{"formula": "3C-silicon carbide", "sg": "F-43m, #216", "case": "Pd on the Si site, +2 charge state, 1 × 10²⁰ defects per cm³, excluding phonon scattering by free carriers", "xc": "HSE06 (partly with r2SCAN force constants) + T-matrix and Boltzmann transport", "remark": "the same calculation in r2SCAN missed its lab check on dopants that give free carriers; the defect's scattering is probably a little low; may not be converged in the phonon mesh; from a small supercell, whose images affect the defect strongly", "κ_L (300 K, defect IFC perturbation only) [W/(m·K)]": 322}
{"formula": "BN (boron nitride)", "sg": "F-43m, #216", "case": "H on the N site, +2 charge state, 1 × 10²⁰ defects per cm³, excluding phonon scattering by free carriers", "xc": "HSE06 (partly with r2SCAN force constants) + T-matrix and Boltzmann transport", "remark": "the same calculation in r2SCAN missed its lab check on dopants that give free carriers; the defect's scattering is probably a little low; from a small supercell, whose images affect the defect strongly; rough, as a distortion around the defect is nearly unstable", "κ_lat at 300 K with boundary scattering (L = 20 nm) [W/(m·K)]": 54.1, "κ_lat at 300 K with boundary scattering (L = 100 nm) [W/(m·K)]": 123, "κ_lat at 300 K with boundary scattering (L = 1000 nm) [W/(m·K)]": 217}
{"formula": "ZnInGaO₄ (indium gallium zinc oxide)", "sg": "R3m, #160", "case": "Fe on the In site, ordered supercell, charge state 0, 5 unpaired spins, isotropic average", "xc": "PBEsol (partly with r2SCAN force constants) + T-matrix and Boltzmann transport", "remark": "the same calculation in r2SCAN missed its lab check; leaves out scattering by the defect's spin or reorientation; the real, disordered material conducts heat much less well", "300 K lattice thermal conductivity at a defect density of 1E17 cm-3 [W/(m·K)]": 23.2, "phonon heat conductivity for 1 × 10¹⁸ defects per cubic centimetre at 300 K [W/(m·K)]": 23.2, "k_L (300 K, defect conc. 1e19 cm⁻³) [W/(m·K)]": 23.1, "300 K lattice thermal conductivity at a defect density of 1E20 cm-3 [W/(m·K)]": 22.0, "κ_L at 300 K with 1 × 10²¹ defects/cm³ [W/(m·K)]": 16.9}
{"formula": "AlN (aluminum nitride)", "case": "Sb on the Al site, +2 charge state, 1 × 10²⁰ defects per cm³, excluding scattering by free carriers, isotropic average", "xc": "HSE06 (partly with r2SCAN force constants) + T-matrix and Boltzmann transport", "remark": "the same calculation in r2SCAN missed its lab check on dopants that give free carriers", "κ_lat at 300 K with the defects modeled as pure mass disorder [W/(m·K)]": 139}
{"formula": "InP (indium phosphide)", "case": "Ta on the In site, +2 charge state, excluding phonon scattering by free carriers", "xc": "PBEsol (partly with r2SCAN force constants) + T-matrix and Boltzmann transport", "remark": "the same calculation in r2SCAN missed its lab check on dopants that give free carriers; the defect's scattering is probably a little low; from a small supercell, whose images affect the defect strongly", "300 K lattice thermal conductivity at a defect density of 1E17 cm-3 [W/(m·K)]": 50.9, "phonon heat conductivity for 1 × 10¹⁸ defects per cubic centimetre at 300 K [W/(m·K)]": 49.4, "k_L (300 K, defect conc. 1e19 cm⁻³) [W/(m·K)]": 39.3, "300 K lattice thermal conductivity at a defect density of 1E20 cm-3 [W/(m·K)]": 19.6, "κ_L at 300 K with 1 × 10²¹ defects/cm³ [W/(m·K)]": 8.15}
{"formula": "alpha-gallium oxide", "case": "interstitial Fe atom, q = +2, S = 4/2, n_def = 1×10²⁰ cm⁻³, without phonon–carrier scattering, orientational average", "xc": "r2SCAN + T-matrix and Boltzmann transport", "remark": "this method missed its lab check on dopants that give free carriers; the defect's scattering is probably a little low; leaves out scattering by the defect's spin or reorientation", "lattice thermal conductivity at 300 K with defect scattering from force-constant changes only (defect mass neglected) [W/(m·K)]": 12.5}
{"formula": "InAs (indium arsenide)", "case": "vacancy on In's site, -3 charge state, excluding phonon scattering by free carriers", "xc": "r2SCAN + T-matrix and Boltzmann transport", "remark": "this method missed its lab check on dopants that give free carriers; the defect's scattering is probably a little low; the host's gap nearly or wholly closes in this functional; a lower structure may have been missed; this charge state may not be the stable one", "300 K lattice thermal conductivity at a defect density of 1E17 cm-3 [W/(m·K)]": 24.1, "phonon heat conductivity for 1 × 10¹⁸ defects per cubic centimetre at 300 K [W/(m·K)]": 23.3, "k_L (300 K, defect conc. 1e19 cm⁻³) [W/(m·K)]": 18.3, "300 K lattice thermal conductivity at a defect density of 1E20 cm-3 [W/(m·K)]": 8.88, "κ_L at 300 K with 1 × 10²¹ defects/cm³ [W/(m·K)]": 3.40}
{"formula": "wurtzite ZnO", "sg": "P63mc", "case": "Cd on Zn's site, neutral, 1e20 defects/cm³", "xc": "PBEsol (partly with r2SCAN force constants) + T-matrix and Boltzmann transport", "remark": "the same calculation in r2SCAN missed its lab check", "phonon thermal conductivity normal to the c-axis at 300 K [W/(m·K)]": 31.7, "c-axis lattice thermal conductivity κ_L at 300 K [W/(m·K)]": 35.5}
{"formula": "zincblende GeSi", "sg": "F-43m, #216", "case": "Be on the Ge site, ordered structure, -2 charge state, electron-phonon scattering neglected", "xc": "PBEsol (partly with r2SCAN force constants) + T-matrix and Boltzmann transport", "remark": "the same calculation in r2SCAN missed its lab check on dopants that give free carriers; from a small supercell, whose images affect the defect strongly; the real, disordered material conducts heat much less well", "300 K lattice thermal conductivity at a defect density of 1E17 cm-3 [W/(m·K)]": 109, "phonon heat conductivity for 1 × 10¹⁸ defects per cubic centimetre at 300 K [W/(m·K)]": 108, "k_L (300 K, defect conc. 1e19 cm⁻³) [W/(m·K)]": 101, "300 K lattice thermal conductivity at a defect density of 1E20 cm-3 [W/(m·K)]": 69.2, "κ_L at 300 K with 1 × 10²¹ defects/cm³ [W/(m·K)]": 27.1}
{"formula": "MgO", "sg": "Fm-3m", "case": "Nb on Mg's site, neutral, 3 unpaired electrons, 1e20 defects/cm³", "xc": "r2SCAN + T-matrix and Boltzmann transport", "remark": "this method missed its lab check; leaves out scattering by the defect's spin or reorientation", "κ_lat at 300 K with boundary scattering (L = 20 nm) [W/(m·K)]": 16.4, "κ_lat at 300 K with boundary scattering (L = 100 nm) [W/(m·K)]": 24.7, "κ_lat at 300 K with boundary scattering (L = 1000 nm) [W/(m·K)]": 32.3}
{"formula": "zincblende aluminum phosphide", "case": "interstitial Cu atom, +1 charge state, 1 × 10²⁰ defects per cm³, excluding phonon scattering by free carriers", "xc": "r2SCAN + T-matrix and Boltzmann transport", "remark": "this method missed its lab check on dopants that give free carriers; the defect's scattering is probably a little low", "κ_lat at 300 K with boundary scattering (L = 20 nm) [W/(m·K)]": 11.2, "κ_lat at 300 K with boundary scattering (L = 100 nm) [W/(m·K)]": 22.0, "κ_lat at 300 K with boundary scattering (L = 1000 nm) [W/(m·K)]": 34.1}
{"formula": "monoclinic hafnium oxide", "case": "Sc on the Hf site, -1 charge state, 1 × 10²⁰ defects per cm³, excluding scattering by free carriers, isotropic average", "xc": "HSE06 (partly with r2SCAN force constants) + T-matrix and Boltzmann transport", "remark": "the same calculation in r2SCAN missed its lab check on dopants that give free carriers; the defect's scattering is probably a little low; the host's anharmonic force constants fit less well than usual", "κ_L (300 K, defect IFC perturbation only) [W/(m·K)]": 12.6}
{"formula": "α-alumina", "case": "interstitial Ni atom, q = +2, S = 2/2, n_def = 1×10²⁰ cm⁻³, without phonon–carrier scattering, orientational average", "xc": "PBEsol (partly with r2SCAN force constants) + T-matrix and Boltzmann transport", "remark": "the same calculation in r2SCAN missed its lab check on dopants that give free carriers; the defect's scattering is probably a little low; leaves out scattering by the defect's spin or reorientation", "lattice thermal conductivity at 300 K with defect scattering from force-constant changes only (defect mass neglected) [W/(m·K)]": 30.2}
{"formula": "wurtzite GaN", "sg": "P63mc", "case": "Be on Ga's site, charge -1, no free-carrier scattering, 1e20 defects/cm³, averaged over directions", "xc": "r2SCAN + T-matrix and Boltzmann transport", "remark": "this method missed its lab check on dopants that give free carriers; the defect's scattering is probably a little low", "κ_L (300 K, defect IFC perturbation only) [W/(m·K)]": 171}
{"formula": "wurtzite beryllium oxide", "case": "Cr on the Be site, q = -1, S = 5/2, n_def = 1×10²⁰ cm⁻³, without phonon–carrier scattering, orientational average", "xc": "r2SCAN + T-matrix and Boltzmann transport", "remark": "this method missed its lab check on dopants that give free carriers; the defect's scattering is probably a little low; leaves out scattering by the defect's spin or reorientation", "κ_L (300 K, defect IFC perturbation only) [W/(m·K)]": 167}
{"formula": "bixbyite indium oxide", "sg": "Ia-3, #206", "xc": "HSE06 (partly with r2SCAN force constants) + Boltzmann transport (3- and 4-phonon and isotope scattering)", "remark": "not checked against measurements", "κ_lat at 300 K with boundary scattering (L = 20 nm) [W/(m·K)]": 3.81, "κ_lat at 300 K with boundary scattering (L = 100 nm) [W/(m·K)]": 6.29, "κ_lat at 300 K with boundary scattering (L = 1000 nm) [W/(m·K)]": 10.4}
{"formula": "Ge (germanium)", "case": "interstitial F atom, -1 charge state, 1 × 10²⁰ defects per cm³, excluding phonon scattering by free carriers", "xc": "HSE06 (partly with r2SCAN force constants) + T-matrix and Boltzmann transport", "remark": "the same calculation in r2SCAN missed its lab check on dopants that give free carriers", "lattice thermal conductivity at 300 K with defect scattering from force-constant changes only (defect mass neglected) [W/(m·K)]": 55.2}
{"formula": "zinc-blende GaP", "sg": "F-43m", "case": "S on P's site, charge +1, no free-carrier scattering", "xc": "PBEsol (partly with r2SCAN force constants) + T-matrix and Boltzmann transport", "remark": "the same calculation in r2SCAN missed its lab check on dopants that give free carriers; the defect's scattering is probably a little low", "300 K lattice thermal conductivity at a defect density of 1E17 cm-3 [W/(m·K)]": 96.9, "phonon heat conductivity for 1 × 10¹⁸ defects per cubic centimetre at 300 K [W/(m·K)]": 96.6, "k_L (300 K, defect conc. 1e19 cm⁻³) [W/(m·K)]": 94.0, "300 K lattice thermal conductivity at a defect density of 1E20 cm-3 [W/(m·K)]": 76.8, "κ_L at 300 K with 1 × 10²¹ defects/cm³ [W/(m·K)]": 40.6}
{"formula": "AlSb", "sg": "F-43m", "case": "N on Sb's site, neutral, 1e20 defects/cm³", "xc": "PBEsol (partly with r2SCAN force constants) + T-matrix and Boltzmann transport", "remark": "the same calculation in r2SCAN missed its lab check", "κ_lat at 300 K with boundary scattering (L = 20 nm) [W/(m·K)]": 3.15, "κ_lat at 300 K with boundary scattering (L = 100 nm) [W/(m·K)]": 6.06, "κ_lat at 300 K with boundary scattering (L = 1000 nm) [W/(m·K)]": 12.3}
{"formula": "GaAs (gallium arsenide)", "case": "Ti on the Ga site, +1 charge state, 1 × 10²⁰ defects per cm³, excluding phonon scattering by free carriers", "xc": "r2SCAN + T-matrix and Boltzmann transport", "remark": "this method missed its lab check on dopants that give free carriers", "κ_lat at 300 K with the defects modeled as pure mass disorder [W/(m·K)]": 40.6}
{"formula": "beta-silicon nitride", "case": "Au on the Si site, off-site Au, q = -3, direction-averaged, carrier scattering not included", "xc": "HSE06 (partly with r2SCAN force constants) + T-matrix and Boltzmann transport", "remark": "the same calculation in r2SCAN missed its lab check on dopants that give free carriers; the defect's scattering is probably a little low; this method makes the pure crystal's conductivity far too high", "300 K lattice thermal conductivity at a defect density of 1E17 cm-3 [W/(m·K)]": 201, "phonon heat conductivity for 1 × 10¹⁸ defects per cubic centimetre at 300 K [W/(m·K)]": 184, "k_L (300 K, defect conc. 1e19 cm⁻³) [W/(m·K)]": 127, "300 K lattice thermal conductivity at a defect density of 1E20 cm-3 [W/(m·K)]": 43.5}
{"formula": "monoclinic zirconia", "sg": "P2₁/c, #14", "case": "Zn on the Zr site, -2 charge state, 1 × 10²⁰ defects per cm³, excluding scattering by free carriers, isotropic average", "xc": "PBEsol (partly with r2SCAN force constants) + T-matrix and Boltzmann transport", "remark": "the same calculation in r2SCAN missed its lab check on dopants that give free carriers; the defect's scattering is probably a little low; the host's anharmonic force constants fit less well than usual", "κ_lat at 300 K with boundary scattering (L = 20 nm) [W/(m·K)]": 4.40, "κ_lat at 300 K with boundary scattering (L = 100 nm) [W/(m·K)]": 6.03, "κ_lat at 300 K with boundary scattering (L = 1000 nm) [W/(m·K)]": 7.73}
{"formula": "cubic diamond (carbon)", "case": "substitutional Pt, q = -1, S = 3/2, without phonon–carrier scattering, n_def = 1×10²⁰ cm⁻³", "xc": "r2SCAN + T-matrix and Boltzmann transport", "remark": "this method missed its lab check on dopants that give free carriers; leaves out scattering by the defect's spin or reorientation", "κ_lat at 300 K with boundary scattering (L = 20 nm) [W/(m·K)]": 61.9, "κ_lat at 300 K with boundary scattering (L = 100 nm) [W/(m·K)]": 167, "κ_lat at 300 K with boundary scattering (L = 1000 nm) [W/(m·K)]": 312}
{"formula": "Si (silicon)", "case": "interstitial B atom, +1 charge state, excluding phonon scattering by free carriers", "xc": "r2SCAN + T-matrix and Boltzmann transport", "remark": "this method missed its lab check on dopants that give free carriers", "300 K lattice thermal conductivity at a defect density of 1E17 cm-3 [W/(m·K)]": 165, "phonon heat conductivity for 1 × 10¹⁸ defects per cubic centimetre at 300 K [W/(m·K)]": 163, "k_L (300 K, defect conc. 1e19 cm⁻³) [W/(m·K)]": 153, "300 K lattice thermal conductivity at a defect density of 1E20 cm-3 [W/(m·K)]": 114, "κ_L at 300 K with 1 × 10²¹ defects/cm³ [W/(m·K)]": 66.6}